[DFT-LDA] ordered Zr0.375Ti0.625N [R-3m], carbon substitutional on nitrogen (site 3 of 4), with 4.17% carbon: DOS within ~0.4 eV of E_F = 0.376 states/eV per atom
[HSE06 hybrid DFT] ZrTiMoCu [F-43m], hafnium substitutional on titanium, 1 in every 8 substituted: DOS within ~0.4 eV of E_F = 0.604 states/eV per atom
[DFT (PBEsol)] Nb2PtNi [P4/mmm], palladium substitutional on nickel, 1 in every 8 substituted: DOS within ~0.4 eV of E_F = 0.719 states/eV per atom
[r2SCAN meta-GGA] Ag2F5 [P-1], Hg substituting for Ag (site 3 of 4), 1 in 8: DOS within ~0.4 eV of E_F = 0.218 states/eV per atom
[DFT-LDA] SnPtSe4 [P-3m1], neutral Se-on-Pt antisite, 24-atom cell: DOS within ~0.4 eV of E_F = 0.260 states/eV per atom
[r2SCAN+D3(BJ)] V2TiMoS8 [Pmm2], neutral S vacancy (next to 2 Ti and 1 V), 24-atom cell: DOS within ~0.4 eV of E_F = 0.371 states/eV per atom, DOS spin polarization near E_F = -4.88 %, net μ_spin per cell = 3.094 μ_B, maximum site-projected spin moment = 0.949 μ_B
[HSE06 hybrid DFT] Ba3CrN3 [P6_3/m], carbon substitutional on nitrogen, 1 in every 12 substituted: DOS within ~0.4 eV of E_F = 0.065 states/eV per atom, DOS spin polarization near E_F = -11.03 %, net μ_spin per cell = 0.997 μ_B, maximum site-projected spin moment = 0.029 μ_B
[AM05] Nb3B2 [P4/mbm]: DOS within ~0.4 eV of E_F = 0.313 states/eV per atom